Simulation summary

With HISS, we obtain for the Si vacancy next to an O interstitial in 4H-carborundum (on the quasi-cubic site of Si, net spin 1 μB at charge -1 and 0 μB at charge -2, in a metastable form at charge -1) (remark: the same atoms are lower as another defect) a ΔQ in the one-dimensional configuration coordinate diagram (-1/-2) of 0.85 amu^½ Å and a peak atomic displacement for the -1/-2 charge-state pair of 0.08 Å.

Calculations on a vacancy of Hf next to interstitial H in monoclinic HfO2 (space group P21/c) (net spin 0 μB at charge -1 and 1 μB at charge -2, in a metastable form at charge -2) with HISS (remark: one charge is never the lowest (negative U)) yield a ΔQ in the one-dimensional configuration coordinate diagram (-1/-2) of 6.44 amu^½ Å and a peak atomic displacement for the -1/-2 charge-state pair of 0.80 Å.